r2SCAN+D3(BJ)-ATM gives Ti2CN (space group C2/m) a near-Fermi-level density of states (DOS, window half-width ≈ 0.4 eV) of 0.301 states/eV per atom. DFT (PBE) predicts that a substitutional P impurity at the C site (P_{C}) (next to 3 Nb and 3 Ti) in Ti3NbC4 (space group R-3m) (6.25% P substitution) has a near-Fermi-level density of states (DOS, window half-width ≈ 0.4 eV) of 0.263 states/eV per atom. rev-vdW-DF2 gives a neutral Te monovacancy (V_{Te}) (next to 3 Cr) in CrMoTe4 (space group P-6m2) (cell size N_atoms = 24) a near-Fermi-level density of states (DOS, window half-width ≈ 0.4 eV) of 0.344 states/eV per atom, a spin polarization ratio near the Fermi energy of 37.05 %, a net magnetic moment of the simulation cell (spin only) of 8.017 Bohr magnetons and a max. atomic spin moment ms of 2.499 Bohr magnetons. r2SCAN+SOC predicts that a neutral Si-on-W antisite in TaWSi4 (space group Cmmm) (36-atom cell) has a near-Fermi-level density of states (DOS, window half-width ≈ 0.4 eV) of 0.216 states/eV per atom. DFT (PBEsol) predicts that a substitutional Cd impurity at the Al site (Cd_{Al}) in AlCr2B2 MAB phase (biaxially strained by +1% in the ordered crystal's own (100) plane, 1 out of 5) has a near-Fermi-level density of states (DOS, window half-width ≈ 0.4 eV) of 0.600 states/eV per atom. DFT (PBEsol) predicts that neutral interstitial O (O_{i}) in rock-salt titanium nitride (space group Fm-3m) (cell size N_atoms = 32) has a near-Fermi-level density of states (DOS, window half-width ≈ 0.4 eV) of 0.414 states/eV per atom. GFN1-xTB (tight binding) predicts that a substitutional Mg impurity at the Si site (Mg_{Si}) (site 7 of 8) in Si4GeC (space group Pm) (1/24 substitution) has a near-Fermi-level density of states (DOS, window half-width ≈ 0.4 eV) of 0.263 states/eV per atom. r2SCAN meta-GGA gives neutral interstitial Ir (Ir_{i}) in Ni3IrSi4 (space group Pm) (cell size N_atoms = 32) a near-Fermi-level density of states (DOS, window half-width ≈ 0.4 eV) of 0.269 states/eV per atom. DFT (PBEsol) gives Ti6CN5 (space group P2/m) a near-Fermi-level density of states (DOS, window half-width ≈ 0.4 eV) of 0.388 states/eV per atom. r2SCAN+rVV10 predicts that Ti4TaC5 (space group R-3m) has a near-Fermi-level density of states (DOS, window half-width ≈ 0.4 eV) of 0.196 states/eV per atom. DFT (PBE) gives NiPt5Ge3Si (space group Amm2) a near-Fermi-level density of states (DOS, window half-width ≈ 0.4 eV) of 0.405 states/eV per atom. r2SCAN meta-GGA gives a neutral Ti monovacancy (V_{Ti}) (8-fold site) in NiTi3Si4 (space group Pm) (cell size N_atoms = 32) (remark: doubtful: the average over energy may be far from the value at the Fermi level itself, and can even change the other way) a near-Fermi-level density of states (DOS, window half-width ≈ 0.4 eV) of 0.517 states/eV per atom.